Compound, Symmetry, Case, Functional, Result
CuPO₄, "C2/c, monoclinic", -, r²SCAN+U, density 3.54 g/cm³; energy above competing phases 132 meV/atom
Sc2GaS, Cmcm, (111) surface, r²SCAN+rVV10, surface energy 1.12 J/m²
Sn₄SbSe₇, "P-3m1, trigonal", spin-orbit: if heavy, "Eliashberg theory (on r²SCAN's linear response, with PBEsol's spin-orbit correction)", "superconducting temperature by isotropic Eliashberg theory in r2SCAN, with any correction for spin-orbit coupling 8.2 K; superconducting temperature by anisotropic Eliashberg theory in r2SCAN, with any correction for spin-orbit coupling 8.7 K; electron-phonon coupling λ 1.58; logarithmic mean energy of the phonons that couple 6.0 meV; Sommerfeld coefficient γ in r2SCAN, with any correction for spin-orbit coupling 42.21 mJ/(mol K²); London penetration depth without defects in r2SCAN, with any correction for spin-orbit coupling 157 nm"
IrTl₃Cl₆, "P2₁/c, monoclinic", -, r²SCAN+rVV10, density 6.18 g/cm³; energy above competing phases 33 meV/atom; cohesive energy 3.29 eV/atom